DFT results

Q: What does transition-state theory on optB88-vdW//r2SCAN+rVV10 give for the reaction [C5H9O2]* + HfCp(NMe2)3 → NMe2* + [C5H9O2]Hf(C5H5)(NMe2)2 (HfCp(NMe2)3 = (cyclopentadienyl)tris(dimethylamido)hafnium) at a full inhibitor layer of pivalic acid (bound by tBuCOOH + OH* → C5H9O2* + H2O; 2.8 per nm²), less one molecule per cell, on amorphous SiO2 with 4.1 OH per nm² (1.45 nm² cell, gas at 10 Pa) (remark: not checked against measurements; from a constrained structure, not a true saddle; one patch of a glass that a learned potential made; the slab has a lower form; with estimated vibrations)?
A: The log10 of the site-normalized net reaction rate in s⁻¹ at 150 °C, with competing channels neglected is -13.0, the log10 of the site-normalized net reaction rate in s⁻¹ at 250 °C, with competing channels neglected is -11.1 and the log10 of the site-normalized net reaction rate in s⁻¹ at 350 °C, with competing channels neglected is -10.1.

Q: What does transition-state theory on r2SCAN+rVV10 give for the reaction N-[C3H7Cl2Si]* + MoO2Cl2 → N-MoOCl2(O[C3H7Cl2Si])* at a full inhibitor layer of trichloro(propyl)silane (bound by Si(nPr)Cl3 + H* → SiC3H7Cl2* + HCl; 2.6 per nm²), less one molecule per cell, on a-Si3N4 with 4.3 NH2/nm² and 4.3 NH/nm² (supercell area 1.16 nm², p_gas = 10 Pa) (remark: not checked against measurements; an unconfirmed saddle; its edge-sharing tetrahedra may be unusually reactive; one patch of a glass that a learned potential made; the product can fall back, so it assumes a further step that takes 1 s; the slab has a lower form; with estimated vibrations)?
A: The log10 of the site-normalized net reaction rate in s⁻¹ at 250 °C, with competing channels neglected is -14.5, the log10 of the site-normalized net reaction rate in s⁻¹ at 400 °C, with competing channels neglected is -11.4 and the log10 of the site-normalized net reaction rate in s⁻¹ at 550 °C, with competing channels neglected is -10.9.

Q: What does transition-state theory on r2SCAN+rVV10 give for the reaction Ru(chd)(CO)3 → C9H7O3Ru* + H* (by C-H scission; Ru(chd)(CO)3 = tricarbonyl(1,3-cyclohexadiene)ruthenium) at a full inhibitor layer of (dimethylamino)trimethylsilane (bound by SiMe3(NMe2) → SiC5H14N* + ½ H2; 1.9 per nm²) on Ru(0001) (clean surface) (supercell area 1.57 nm², p_gas = 10 Pa) (remark: not checked against measurements; from a constrained structure, not a true saddle; the inhibitors move aside, over an unknown barrier; the top may be a constrained point on the way into the layer; with estimated vibrations)?
A: The log10 of the site-normalized net reaction rate in s⁻¹ at 150 °C, with competing channels neglected is -9.5, the log10 of the site-normalized net reaction rate in s⁻¹ at 250 °C, with competing channels neglected is -8.1 and the log10 of the site-normalized net reaction rate in s⁻¹ at 350 °C, with competing channels neglected is -7.1.

Task: estimate the transition-state theory on rev-vdW-DF2//r2SCAN+rVV10 result for the reaction Ru(EtCp)2 → Ru(EtCp)* + EtCp* (Ru(EtCp)2 = bis(ethylcyclopentadienyl)ruthenium) on W(110) (clean surface) (supercell area 1.13 nm², p_gas = 10 Pa) (remark: this method missed its lab check on sticking probabilities; a higher saddle may lie on the way; crowded by its periodic images; the adsorbed molecule has a nearly broken bond; the product can fall back, so it assumes a further step that takes 1 s; with estimated vibrations).
Answer: log10 of the site-normalized net reaction rate in s⁻¹ at 150 °C, with competing channels neglected -0.8, log10 of the site-normalized net reaction rate in s⁻¹ at 250 °C, with competing channels neglected -0.7, log10 of the site-normalized net reaction rate in s⁻¹ at 350 °C, with competing channels neglected -0.6 and log10 of the site-normalized net reaction rate in s⁻¹ at 450 °C, with competing channels neglected -0.5